Simulation summary

Calculations on MnFe₅CoGe [P2/m, No. 10] (ε_biax = +3% in the (100) plane) with SevenNet-0 (machine-learned potential) yield an energy relative to the unstrained cell of 19.95 meV/atom and a mean in-plane stress, positive in tension of 8.598 GPa.